Task: estimate the ωB97X-D3(BJ) result for the gas-phase ligand exchange Ti(CH3)2Cp2 + AlCl3 → Ti(CH3)2CpCl + AlCpCl2.
Answer: interatomic distance R(Ti-Cl) of the newly created bond in the first product 2.23 Å, Ti-Cl Mayer BO (bond formed, product 1) 1.08, q_Ti (Hirshfeld, product 1) 0.40 e, newly formed Al–C bond distance in product 2 2.19 Å, MBO(Al–C) for the new bond in the second product 2.18 and Hirshfeld charge on Al in the second product 0.46 e

Q: What does HSE06 on r²SCAN geometries give for an O atom (bonded to 3 Ga at 1.87 to 1.98 Å) in a-Ga-Zn-O (cation ratio Ga:Zn = 5:1) (pristine, quenched model 7) (remark: such values missed their lab check; a learned potential made the glass)?
A: The nuclear quadrupole coupling constant C_Q of ¹⁷O is 4.50 MHz.

Q: What does r²SCAN with half a core hole give for an O atom (neighbours Ga at 1.86 Å (which has 4 O), Ga at 1.94 Å (5 O), Zn at 2.05 Å (5 O), In at 2.36 Å (6 O); 2.26 Å from the defect) at an O vacancy (charge +2; the missing O was bonded to 1 In, 2 Ga and 1 Zn; nearest metals In at 2.3 Å, Ga at 2.3 Å, Ga at 2.4 Å, Zn at 2.9 Å and Ga at 3.0 Å) in amorphous indium gallium zinc oxide with an atomic ratio of In:Ga:Zn = 3:2:1 (spectrum broadened by 1 eV, photon energies calibrated using the experimental ZnO peak) (remark: such values missed their lab check; a learned potential made the glass)?
A: The oxygen K-edge XAS onset (0.25 Mb cross-section threshold) is 532.27 eV, the O K-edge XAS centroid (528–548 eV) is 539.18 eV, the oxygen K-edge absorption peak energy (1st of 3 peaks) is 535.0 eV, the energy of the 2nd of 3 maxima in the oxygen K-edge X-ray absorption spectrum is 537.4 eV and the hν at O K-edge XAS peak 3 of 3 is 539.7 eV.

Q: What does r2SCAN meta-GGA give for C on O's site next to Ti on In's site in bixbyite In2O3 (space group Ia-3) (charge +2, C1 symmetry, local vibrational mode: the 2nd highest of 2, mainly a stretch of Ti-C) (remark: its lab check passed, but had no case like this)?
A: The harmonic frequency ω is 696 cm⁻¹, the harmonic wavenumber ν̃ with the defect's carbon-12 atom replaced by carbon-13 is 677 cm⁻¹ and the harmonic ν̃ (⁴⁶Ti in place of ⁴⁸Ti at one Ti 2.00 Å from the defect's C) is 699 cm⁻¹.

Task: estimate the transition-state theory on r²SCAN+rVV10 result for an individual O atom on the (110) surface of Ag (remark: this method missed its lab check on barriers).
Answer: Γ_hop per path in the second easiest direction at 25 °C 10 s⁻¹, Γ_hop per path in the second easiest direction at 100 °C 1800 s⁻¹, Γ_hop per path in the second easiest direction at 250 °C 640000 s⁻¹ and Γ_hop per path in the second easiest direction at 400 °C 1.7e+07 s⁻¹

Task: estimate the r²SCAN on r²SCAN+rVV10 geometries result for a Zn atom (in C2H5Zn; bonded to C, and to 3 Ru of the surface) of reacted ZnEt2 (split into C2H5Zn (on Ru) and C2H5 (on Ru)) on Ru(0001) with a quarter monolayer of atomic oxygen adsorbed at hcp hollows in a (2×2) arrangement (coverage = 0.57/nm2) (remark: other products may be lower).
Answer: ground-state q_Bader(Zn) 0.58 e, Bader charge of Zn with the core hole (hole charge included) 0.90 e and change in adsorbate Bader electron population from the ground state to the core-hole state (overestimates electron transfer) 0.72

Task: estimate the DD-r²SCAN result for C on O's site next to a vacancy of O in monoclinic HfO2 (space group P21/c) (on the O site with 4 Hf neighbours at a mean 2.20 Å and the O site with 3 Hf neighbours at a mean 2.08 Å, net spin 1 μB at charge -1 and 0 μB at charge -2, in a metastable form at charge -2) (remark: the host also self-traps holes; such values missed their lab check).
Answer: emission FWHM at 0 K for hole capture in charge state -2 0.48 eV

Q: What does LAK ΔSCF on r²SCAN geometries give for an O atom (neighbours Zn at 1.90 Å (which has 3 O), Zn at 1.95 Å (4 O), Zn at 1.98 Å (4 O), Zn at 2.09 Å (4 O); 2.61 Å from the defect) at an O vacancy (charge +2; the missing O was bonded to 2 In and 2 Zn; nearest metals Zn at 2.1 Å, In at 2.2 Å, In at 2.6 Å, Zn at 2.8 Å and Zn at 3.1 Å) in amorphous indium gallium zinc oxide with an atomic ratio of In:Ga:Zn = 5:1:6 (remark: not checked against measurements; a learned potential made the glass; without the cell's charged background, about 0.2 eV higher per unit of positive charge)?
A: The O 1s XPS binding energy shift vs. the mean over O atoms in the defect-free film is 0.82 eV.

Q: What does r2SCAN meta-GGA give for Ag diffusion along the coincidence interface of Cu(111) with β-Si3N4(0001) (matched at 9:1 surface cells, rotated by 0°, Si3N4 strained by -0.3% and -0.3%) (remark: this method missed its lab check; an idealized interface)?
A: The total activation energy for diffusion along [-101] is 1.63 eV and the total activation energy for diffusion along [1-21] is 1.63 eV.

Q: What does r2SCAN meta-GGA give for tetragonal (P42/nmc) Hf0.5Zr0.5O2 with Ga on 6.25% of the cation sites and P on 6.25% of the cation sites (stress-free, one quasi-random Hf14Zr14Ga2P2O64 cell) (remark: the same calculation in r2SCAN+rVV10 missed its lab check; the tetragonal cell is distorted, and is tetragonal only on average)?
A: The εr^S (static, mean) is 29.0, the ε_min^S (static, smallest principal value) is 20.2, the intermediate principal component of the static permittivity tensor (clamped) is 31.2 and the maximum principal value of the clamped static dielectric tensor (constant strain) is 35.7.

Task: estimate the PBEsol ΔSCF on HSE06 geometries result for a Si atom (bonded to 1 H at 1.75 Å and 4 C at 1.90 to 1.96 Å; bonded to the added H; 5.2 Å into the 4H-SiC from the interface) at interstitial H (charge -1; 3.8 Å into the 4H-SiC from the interface) in a stack of N-incorporated SiO2 on 4H-SiC(11-20) (remark: atoms' shifts narrowly missed their lab check; one small model of the interface; the frozen core made Si's shifts 12% too large in test molecules).
Answer: Si 2p CLS vs. the same atom with the defect absent -0.58 eV, Si 2p core-level shift in the initial-state approximation, with respect to the same atom in the absence of the defect -0.51 eV and contribution of final-state screening to the silicon 2p XPS shift compared with the same atom without the defect -0.07 eV

Task: estimate the transition-state theory on PBEsol with r²SCAN+rVV10's prefactor result for an individual silver atom adsorbed on Si(111) whose outermost atoms are each terminated by one chlorine atom (remark: the same calculation in r2SCAN+rVV10 missed its lab check on barriers; only a scale, as the barrier is under 3 kT).
Answer: k_hop per path along the easiest direction (T = 250 °C) 9.4e+10 s⁻¹ and k_hop per path along the easiest direction (T = 400 °C) 1.8e+11 s⁻¹

Q: What does r²SCAN+rVV10//rev-vdW-DF2 give for N2H4(a) → NH2NH(a) + H(a) on the Mo(321) surface with a preadsorbed chlorine density of 7.2 atoms/nm² (1.11 nm² of surface per periodic cell) (remark: not checked against measurements)?
A: The energy change of the surface reaction, each species adsorbed on its own is -0.63 eV.

Task: estimate the r2SCAN meta-GGA result for a Zn atom (with a share of the trapped electrons; neighbours O at 1.92, 2.02 and 2.05 Å; nearest metal In at 2.55 Å; 6.4 Å from the defect) at an O vacancy holding one H (charge -1; as H on metal; the missing O was bonded to 3 In and 1 Zn; nearest metals In at 2.0 Å, Zn at 2.4 Å, In at 2.4 Å, In at 2.5 Å and Zn at 2.9 Å) in amorphous indium gallium zinc oxide with an atomic ratio of In:Ga:Zn = 2:1:3 (remark: such values missed their lab check; a learned potential made the glass; metals trap two of the electrons, and in HSE06 such forms are almost never as stable as charge +1; includes a lasting rearrangement of the glass; the sign means little, as η is near 1).
Answer: C_Q (e²qQ/h) of ⁶⁷Zn 20.2 MHz and asymmetry parameter η of the electric field gradient tensor 0.98

Task: estimate the HSE06 ΔSCF on r²SCAN+rVV10 geometries result for a Cl atom (bonded to Hf; accepting an H bond from O) of intact adsorbed HfCl4 on (0001)-oriented hexagonal La2O3 with a hydroxylated surface carrying 10.0 OH sites per nm² (coverage = 0.83/nm2) (remark: not checked against measurements; one of several forms of this termination; the surface is metastable, as it has a lower form; a bond of the surface opens; a little less sure, as it converged slowly).
Answer: Cl 2p3/2 core-electron binding energy shift (ΔCEBE) relative to Cl bound to Hf in an isolated HfCl4 molecule -3.82 eV

Task: estimate the transition-state theory on ωB97M-V//r²SCAN+rVV10 with a CCSD(T) cluster correction result for the etch step (*O)3Si(OH) + HF(g) + HF(g) → (*O)2SiF(OH) + *OH + HF(g) (HF breaking the Si-O back bond, with a second HF as the proton's relay) on amorphous SiO2 with an OH coverage of 4.1 nm⁻² (four-coordinate silicon site, initial bond distances to oxygen 1.60, 1.63, 1.64 and 1.64 Å, 1.45 nm² cell) (remark: r2SCAN+rVV10 missed its lab check on barriers; one patch of a glass that a learned potential made; one site of one small amorphous model; the surface is metastable, as it has a lower form).
Answer: log10 of the kinetic constant in s⁻¹ for the adsorbed molecule passing over the barrier at 25 °C -11.6, log10 of the kinetic constant in s⁻¹ for the adsorbed molecule passing over the barrier at 250 °C -1.5 and log10 of the kinetic constant in s⁻¹ for the adsorbed molecule passing over the barrier at 600 °C 3.9